KHfTe$_{2}$ (R3m, #160) was studied in HSE06, where its density of states N(E) averaged over approximately E$_{F}$ ± 0.4 eV equals 0.405 states/eV per atom.
InGeGaTe$_{3}$ (Fmm2, #42) was studied in HSE06, where its density of states N(E) averaged over approximately E$_{F}$ ± 0.4 eV equals 0.287 states/eV per atom.
Within r2SCAN, BaSrLaHfO6 (Cm) is found to have a density of states N(E) averaged over approximately E$_{F}$ ± 0.4 eV of 0.928 states/eV per atom and a Γ-point frequency of the computational cell's topmost phonon branch of 689.0 1/cm.
BaPtAu4 (Cmmm) was studied in PBEsol, where its density of states N(E) averaged over approximately E$_{F}$ ± 0.4 eV equals 0.294 states/eV per atom, its Voigt–Reuss–Hill shear modulus equals 44.68 GPa, its E$_{VRH}$ equals 119.0 GPa, its Γ-point frequency of the computational cell's topmost phonon branch equals 181.0 1/cm, its ΔH$_{mix}$ relative to BaPt$_{5}$ (P6/mmm) and BaAu$_{5}$ (P6/mmm) equals -37.56 meV/atom and its ν$_{H}$ equals 0.332.